Simulation summary

## TiCo2Si, (110) film, about 8 Å thick, with Rh for the outermost Co
GGA-PBEsol results
theoretical energy band gap: 0.0 eV